Computed values

SrScAs (I4/mmm, no. 139) by BEEF-vdW (remark: doubtful: it includes the strain energy of another functional's geometry) -> formation energy -0.9 eV per atom
ordered InAs0.375Sb0.625 (Cm, no. 8) by N12 -> formation energy -0.1 eV per atom
Rh2CoSe6 (C2/m, no. 12) by r²SCAN -> formation energy -0.4 eV per atom
Ga6AlN7 (I-4m2, no. 119) by r2SCAN+rVV10 -> formation energy -0.8 eV per atom
V3C (Pmmn, no. 59) by TM (remark: doubtful: it includes the strain energy of another functional's geometry) -> formation energy -0.4 eV per atom
ordered Mg0.4Zn0.6O (C2, no. 5) by r²SCAN -> formation energy -2.1 eV per atom
Ti5In4Ga (P4/mmm) by SevenNet-0 (machine-learned potential) -> formation energy -0.3 eV per atom
LaPtGa3 (I4mm, no. 107) by rev-vdW-DF2 (remark: doubtful: it includes the strain energy of another functional's geometry) -> formation energy -0.8 eV per atom
Ba6PtS5 (C2/m, no. 12) by PET-OMAD-S (machine-learned potential) -> formation energy -1.8 eV per atom
InBiTe2 (R-3m, no. 166) by LAK (remark: doubtful: it includes the strain energy of another functional's geometry) -> formation energy -0.2 eV per atom
ZrPtPdIn (F-43m) by HSE (remark: doubtful: it includes the strain energy of another functional's geometry) -> formation energy -1.0 eV per atom
Ba2HgSb2 (Cmc2_1, no. 36) by PET-OMat-S (machine-learned potential) -> formation energy -0.8 eV per atom